{"formula": "tetragonal P4mm BaTiO3 (001) grown on a SrO-terminated SrRuO3(001) bottom electrode and capped with an Ir(001) top electrode, in short circuit", "case": "17 cation planes thick, ending in TiO2, cubic perovskite SrRuO3 and fcc Ir strained to fit the film, abrupt single-domain model, polarized away from the top interface, reached by spontaneous reversal from the opposite polarity, planes counted from the interface that the polarization points away from", "xc": "r2SCAN+rVV10", "remark": "not checked against measurements", "out-of-plane component of the cation–anion relative polar displacement for cation layer 1 [Å]": 0.03, "out-of-plane component of the cation–anion relative polar displacement for cation layer 2 [Å]": 0.14, "out-of-plane component of the cation–anion relative polar displacement for cation layer 3 [Å]": 0.12, "out-of-plane component of the cation–anion relative polar displacement for cation layer 4 [Å]": 0.11, "out-of-plane component of the cation–anion relative polar displacement for cation layer 5 [Å]": 0.13, "out-of-plane component of the cation–anion relative polar displacement for cation layer 6 [Å]": 0.11}
{"formula": "α-cristobalite SiO2(101) with 2.4 OSiMe3 and 2.4 OH per nm²", "case": "N atom (in a molecule with no bond to the surface; bonded to 2 H and C; accepting an H bond from O, donating 2 H bonds to O) of intact adsorbed (3-aminopropyl)triethoxysilane, coverage 0.61 per nm²", "xc": "r2SCAN+rVV10", "remark": "one of several forms of this termination", "distance from N to its nearest bonded H neighbour [Å]": 1.01, "maximum N–H bond length [Å]": 1.02, "interatomic distance between bonded N and C atoms [Å]": 1.46, "hydrogen-bond distance to the H of the donor O–H group [Å]": 1.52, "minimum d(H···A) for hydrogen bonds donated to O [Å]": 2.13, "vertical position with respect to the top non-H surface atom prior to adsorption [Å]": -1.9}
{"formula": "amorphous In-Zn oxide (In:Zn = 1:1)", "case": "nearest metal to an H on metal at interstitial H (charge -1)", "xc": "HSE06 ΔSCF on r2SCAN geometries", "remark": "not checked against measurements; a learned potential made the glass; without the cell's charged background, about 0.2 eV higher per unit of positive charge; some sites aren't minima in HSE06; some sites include a lasting rearrangement of the glass; most sites probably have a lower form", "average In 3d chemical shift at 11 indium sites from the mean indium binding energy in the defect-free film [eV]": -0.17, "minimum In 3d core-level binding-energy shift over 11 In sites (relative to the In mean in the defect-free film) [eV]": -0.49, "highest indium 3d binding-energy shift among the 11 sites occupied by indium, with that element's mean in the defect-free film taken as zero [eV]": 0.44, "In 3d core-level binding energy shift relative to the In average in the defect-free film, averaged over the 5 sites bonded to 4 O and 1 H [eV]": -0.19, "In 3d core-level binding energy shift relative to the In average in the defect-free film, averaged over the 5 sites bonded to 5 O and 1 H [eV]": -0.26}
{"formula": "rhodium silicide", "sg": "Pnma, No. 62", "case": "Cu_i migration, cell setting with b < a < c", "xc": "PBEsol on r2SCAN geometries", "remark": "not checked against measurements", "E_m along [010] [eV]": 1.02, "barrier to migration parallel to the (100) plane [eV]": 1.60, "migration barrier in all three dimensions [eV]": 1.92, "highest saddle-point energy along the Cu diffusion path relative to bulk Cu [eV]": 3.02}